First-principles data

Formula, Space group, Case, Theory, Remark, Result
α-AlF3(01-12) + 1 AlF3, -, "reaction AlBr* + F* + SiBr4(g) → AlBr2* + SiFBr3(g) at the added Al atom (originally bonded to 5 F), 1.92 nm² cell", RPBE//r2SCAN+rVV10, not checked against measurements; a state may be metastable, reaction energy for uptake of the ligand 0.11 eV
aqueous cleavage of the Si-Cl bond of Si(OSiH3)3-Cl (a cluster model of SiO2 with leftover Cl) by HF, -, "3 further explicit waters, etchant at 1 mol/L, direct path with no adduct", LC-ωPBE-D3(BJ)/SMD//B3LYP-D4, this method missed its lab check, "G_rel of the reactant complex (RC) at 25 °C, with the infinitely separated reactants set to zero 38.9 kJ/mol; transition-state free energy relative to infinitely separated reactants at 25 °C (Si–F bond forms as Si–Cl bond breaks, with H transfer) 55.2 kJ/mol; relative Gibbs energy of the post-reaction complex (25 °C, separated reactants as zero) -14.1 kJ/mol"
AcOOH-mediated oxidation of the silicon model compound Si(SiH3)2(OH)–SiH3 at its Si–Si bond in water, -, "3 further explicit waters, etchant at 1 mol/L, multistep oxidation", B3LYP-D4/C-PCM, this method missed its lab check, Gibbs energy change at 25 °C on going from the structure at the foot of the ωB97M-V barrier to the one at its top 82.5 kJ/mol
sinoite (Si2N2O), -, "substitutional P on the Si site (PSi), charge -2, spin 1/2, about C1 symmetry, nucleus: O with 1 Si at 1.62 Å and 1 P at 1.63 Å, 1.63 Å from the atom with the most spin", HSE06, this charge is never the stable one, ¹⁷O A-tensor eigenvalue of smallest magnitude 2.22 MHz; ¹⁷O HFC principal value Aii (second largest in magnitude) 4.71 MHz; ¹⁷O A-tensor eigenvalue of largest magnitude -26.2 MHz; core-polarization contribution to the ¹⁷O isotropic hyperfine coupling constant 7.10 MHz
PtPb, P63/mmc, -, TASK, not checked against measurements, ρλ along the a axis at constant λ 8.92 ×10⁻¹⁶ Ω m²; ρ₀λ product along c (constant mean free path approximation) 14.3 ×10⁻¹⁶ Ω m²; direction-averaged ρ₀λ product (constant mean free path approximation) 10.2 ×10⁻¹⁶ Ω m²
amorphous Al2O3 with 7.2 OH per nm², -, "C atom (bonded to 2 H and 2 C; one of 2 alike) of intact adsorbed trimethyl(pyrrolidino)silane, coverage 0.90 per nm²", r2SCAN+rVV10, "one small patch, and a learned potential made the glass; the surface is metastable, as it has a lower form; a bond of the surface opens", C-H bond distance 1.09 Å; bond length d(C-C) 1.53 Å; z coordinate relative to the highest non-hydrogen atom of the slab without adsorbate 1.7 Å
a bilayer of α-In2Se3 (fourfold side up) on α-In2Se3 (fourfold side down) sliding from AbBcA BaCcB to AbBcA CbAaC stacking, -, "at -1% biaxial strain, sites lettered from the bottom, anions in capitals", LDA, "not checked against measurements; a layer's own planes slip at some shifts, so it may keep its form only by symmetry", shear domain wall energy γDW from the Frenkel-Kontorova model 0.715 eV/nm; tensile domain-wall energy per unit length in the FK model 1.333 eV/nm; Frenkel–Kontorova width of a tensile-type domain wall 5.98 nm
clean (0001) surface of β-Si3N4, -, "B atom (bonded to 3 Cl, and to N of the surface) of intact adsorbed BCl3, coverage 0.67 per nm²", PBEsol ΔSCF on r2SCAN+rVV10 geometries, "its lab check passed, but had no case like this; the surface is metastable, as it has a lower form; at best metastable, as a reacted form is lower; less sure, as electrons probably drifted into a level that the hole pulls down", "B 1s core-level binding energy (CLBE, from the surface's pre-adsorption vacuum level, aligned to one measured peak) 199.63 eV"
neutral Ti atom interacting with a neutral Bi atom in vacuum, -, "lowest electronic state found, head-on collision, by centre-of-mass energy", scalar-relativistic MP2, not checked against measurements, minimum interatomic separation R_min in a collision at 300 eV 0.902 Å; minimum interatomic separation R_min in a collision at 1000 eV 0.655 Å; minimum interatomic separation R_min in a collision at 3000 eV 0.4662 Å
"SiH3(NMe2) adsorbed on Si0.5Ge0.5(100), with OH on each dimer's Si and H on its Ge, on alternate sides of the row", -, "coverage 0.82 per nm², intact", ωB97M-V//r2SCAN+rVV10, not checked against measurements; one random arrangement of the alloy, "adsorption energy, defined as E(adsorbate/surface) − E(surface) − E(free adsorbate) -0.69 eV"
EtOH adsorbed on amorphous HfO2 with 6.7 F per nm², -, "coverage 0.84 per nm², intact", HSE06-D3//r2SCAN+rVV10, "not checked against measurements; one small patch, and a learned potential made the glass; the surface is metastable, as it has a lower form; a bond of the surface opens", "adsorption energy, defined as E(adsorbate/surface) − E(surface) − E(free adsorbate) -1.57 eV"
Ti-doped polar orthorhombic ZrO2 (Pca2₁) with Ti on 6.25% of cation sites, -, "stress-free, one quasi-random Zr30Ti2O64 cell, single domain, axis 1 the long one and 3 along the polarization as counted from fluorite", PBEsol, not checked against measurements, stiffness coefficient C44 78 GPa; stiffness coefficient C55 74 GPa; stiffness coefficient C66 115 GPa
gas-phase dissociative ionization e⁻ + SiMe3(CH2Ph) → SiMe3 + CH2Ph⁺ + 2 e⁻, -, -, PBE0-D3(BJ)//ωB97X-D3(BJ), not checked against measurements, thermodynamic threshold (T = 0 K) 10.55 eV
BN, F-43m, substitutional H on the N site (HN), DD-RSH-CAM, -, "d_min(H–B), q = +2 1.69 Å; displacement of H from the lattice site in charge state +2 0.07 Å; d_min(H–B), q = +1 1.23 Å; displacement of H from the lattice site in charge state +1 0.48 Å; d_min(H–B), q = 0 1.11 Å; displacement of H from the lattice site in charge state 0 0.68 Å"
gas-phase dissociative ionization e⁻ + HfCp2Br2 → HfCpBr2 + Cp⁺ + 2 e⁻, -, -, ωB97M-V//ωB97X-D3(BJ), not checked against measurements, thermodynamic threshold (T = 0 K) 12.34 eV
formerly bare RuO2(110) after exchanging 0.9 O per nm² for Cl at 2 Cl per O, -, "removal of one surface atom as RuCl(g), 1.18 nm² cell", rev-vdW-DF2//r2SCAN+rVV10, not checked against measurements; an upper bound; its electronic state is in doubt; r2SCAN+rVV10's magnetism here may be an artefact, "lowest removal energy found among the sites, with any ligands supplied by the surface 7.57 eV"
the gas-phase reaction Lu(OtBu)3 → Lu(OH)(OtBu)2 + Me2C=CH2, -, -, PBE0-D3(BJ), -, imaginary frequency of the transition state (absolute value) 1995 cm^-1; C···H separation in the TS structure for the bond undergoing scission 1.383 Å; O···C separation in the TS structure for the bond undergoing scission 1.905 Å; length of the incipient O-H bond at the first-order saddle point 1.253 Å
polar o-HfO2 co-doped on the cation sublattice with Al (3.12%) and Nb (3.12%), -, "stress-free, one quasi-random Hf30AlNbO64 cell, single domain, axis 1 the long one and 3 along the polarization as counted from fluorite", PBEsol, not checked against measurements, stiffness coefficient C11 366 GPa; stiffness coefficient C22 391 GPa; stiffness coefficient C33 388 GPa; stiffness coefficient C23 129 GPa; stiffness coefficient C13 109 GPa; stiffness coefficient C12 140 GPa
gaseous VBr3, -, name: vanadium tribromide, CCSD(T)//ωB97X-D3(BJ), not checked against measurements; a large triples correction, IP_vert 8.82 eV; adiabatic IP 8.64 eV
borophosphosilicate glass with three B and two P to 14 Si (modelled as Si28B6P4O75), -, "reaction Si-O + H2 → Si-H + H-O of one molecule with one Si-O bond, at one 1.61 Å bond picked as typical, with the attacked Si bonded to 4 O, and the leaving O to 2 Si at an angle of 137° to the bond", r2SCAN on r2SCAN+rVV10 geometries, not checked against measurements; the glass is a bond-switching model, energy of the pre-reaction complex relative to the gas-phase molecule and the bare glass 0.11 eV
Si(CH3)3(OH) adsorbed on Mo(110), -, -, rev-vdW-DF2, -, shortest O–Mo bond length between adsorbate and surface 2.23 Å; length of the longest C-Si bond within the adsorbed species 1.87 Å; d_Si–O of the adsorbed species 1.73 Å
"dehydrated surface of amorphous SiO2 bearing strained, exposed Si centers and 1.4 free OH groups per square nanometer", -, "reaction HfCp(NMe2)3 → Hf(C5H5)(NMe2)2* + NMe2* (opening one of the surface's Si-O bonds; HfCp(NMe2)3 = (cyclopentadienyl)tris(dimethylamido)hafnium), 1.45 nm² cell, gas at 10 Pa", transition-state theory on r2SCAN+rVV10, this method missed its lab check on sticking probabilities; a lower path may exist; an unconfirmed saddle; one patch of a glass that a learned potential made; the slab has a lower form; with estimated vibrations, "log10 kr (reverse reaction, kr in s⁻¹) at 250 °C -2.2; log10 of the reactive uptake coefficient at 250 °C 0.0"
InGaZnO4, P2/m, "Al-O pair (Al_Ga–O_i), Ga and Zn ordered in rows, charge +1, spin 1/2, about Cs symmetry, nucleus: Al with 5 O at 1.81 to 1.95 Å, part of the defect, 1.95 Å from the atom with the most spin", DD-PBE0 on HSE06 geometries, -, quadrupole coupling constant CQ(²⁷Al) 1.82 MHz; integrated spin magnetization in the atom's Voronoi volume -0.002 electrons
"Si-doped t-Hf0.5Zr0.5O2 (P42/nmc, 9.38% Si on cation sites)", -, "stress-free, one quasi-random Zr15Hf14Si3O64 cell", HSE06 on r2SCAN+rVV10 geometries, "the same calculation in r2SCAN+rVV10 missed its lab check; the tetragonal cell is distorted, and is tetragonal only on average", energy relative to the polar o-phase (Pca2_1) -72.2 meV per formula unit
amorphous indium-zinc oxide (1:5 In:Zn), -, "O atom (neighbours Zn at 1.86 Å (which has 3 O), Zn at 1.89 Å (3 O), Zn at 1.94 Å (5 O); 2.99 Å from the defect) at interstitial H (charge -1; as H on metal; nearest metals Zn at 1.6 Å, Zn at 1.9 Å, Zn at 2.4 Å, Zn at 2.4 Å and Zn at 2.9 Å)", HSE06 on r2SCAN geometries, "such values missed their lab check; a learned potential made the glass; usually not the lowest form at this charge; the sign means little, as η is near 1", ¹⁷O quadrupolar coupling constant C_Q -3.42 MHz; electric-field-gradient (EFG) asymmetry η 0.97
HfF4 bulk, C2/c, etch reaction HfF4(s) + 2 CF3COOH(g) → HfF2(CF3COO)2(g) + 2 HF(g), RPBE//r2SCAN+rVV10, only r2SCAN+rVV10 has a lab check's verdict, "overall reaction energy, normalised to the number of atoms removed 1.33 eV"
pristine Rh(111), -, "C atom (in C10H10Co2O4; bonded to O and Co, and to Rh of the surface) of reacted dicobalt hexacarbonyl tert-butylacetylene (split into C10H10Co2O4 (on Rh) and 2 × CO (on Rh)), coverage 1.01 per nm²", r2SCAN on r2SCAN+rVV10 geometries, other products may be lower, "ground-state Bader charge of C 0.86 e; Bader atomic charge q(C) in the core-hole final state, hole charge counted 0.19 e; extra electrons in the adsorbate's Bader volumes with the core hole relative to the ground state (overestimate of charge transfer) 1.04"
H impurity in the Σ = 7 (0001) twist grain boundary of hcp ruthenium, -, "interstitial, 0.75 solute atoms per nm²", r2SCAN, -, minimum H-Ru internuclear distance 2.01 Å; H solute Bader net charge -0.24 e; change in grain boundary normal expansion with respect to the clean boundary 0.01 Å
"TiO2:Zn,H (rutile, 1 Zn_Ti + 2 H_i in 8 f.u.)", -, "lowest arrangement found, stress-free, space group Cm", r2SCAN+rVV10, not checked against measurements, ECoN(Zn) 5.9; maximum Zn displacement from the ideal position 0.02 Å; maximum O displacement from the ideal position 0.28 Å; average length of the bonds to hydrogen 0.980 Å; shortest bond distance involving hydrogen 0.980 Å; ECoN(H) 1
bare W(110) versus amorphous SiO2 with 4.1 OH per nm², -, "initial uptake of (cyclopentadienyl)tris(dimethylamido)hafnium after the inhibitor isopropanol (100 Pa; a layer with a one-molecule gap in each cell wherever it stays), precursor at 10 Pa", transition-state theory on optB88-vdW//r2SCAN+rVV10 (no better than guessing on published processes), "r2SCAN+rVV10 missed its lab check on sticking probabilities; first steps on ideal surfaces, not a film's selectivity; one patch of a glass that a learned potential made; the slab has a lower form; this approach missed its lab check on selectivity; uptake on SiO2 is rough; uptake on W(110) is rough", log10(R_W(110)/R_SiO2) for uptake at 150 °C -12.8; log10(R_W(110)/R_SiO2) for uptake at 250 °C -12.5; log10(R_W(110)/R_SiO2) for uptake at 350 °C -12.2
amorphous Ta3N5, -, "reaction Ta-N + HF → Ta-F + H-N of one molecule with one Ta-N bond, at one 2.11 Å bond picked for a low transition state, with the attacked Ta bonded to 7 N, and the leaving N to 3 Ta at angles of 91° and 138° to the bond", rev-vdW-DF2 on r2SCAN+rVV10 geometries, the same calculation in r2SCAN+rVV10 missed its lab check on reaction energies; a learned potential made the glass; other bonds change too; the search is unsure in glasses with a metal; the molecule splits at another bond first; the attacked bond doesn't fully break, product-state energy with the free molecule plus empty glass as the zero of energy (negative = more stable) -0.62 eV
diamond cubic Si, Fd-3m, "Sn on Si's site next to interstitial N, charge -1, Cs symmetry, local vibrational mode: the highest of 3", r2SCAN, -, kinetic energy distribution (KED) fraction for the N atom in the defect 0.80; kinetic energy fraction of the mode localized on a Si neighbor at 1.74 Å from the defect N 0.10; kinetic energy fraction of the mode localized on a Si neighbor at 1.76 Å from the defect N 0.06; kinetic energy fraction of the mode localized on a Si neighbor at 1.75 Å from the defect N 0.03; tilt of the defect N atom's oscillation direction away from ⟨110⟩ 17 °